Crystal & Space group & System & Method & Total magnetic moment per atom [Bohr magnetons per atom] & experiment \\
\hline
MnB₂ & P6₃/mmc & in the WB₂ lattice & AM05 & 0.7 & unstrained MnB2 (AlB2 type, P6/mmm): saturation moment per atom = 0.0633 μB \\
NbTiO₄ & I4̄m2 & - & r2SCAN meta-GGA & 0.1 & - \\
NiZrO3 & R-3 & +1% biaxial strain in the (10-10) plane & r2SCAN meta-GGA & 0.4 & - \\
GdHBr₂ & P6₃/mmc & in the ErHBr₂ lattice & PBEsol+U+SOC & 1.7 & - \\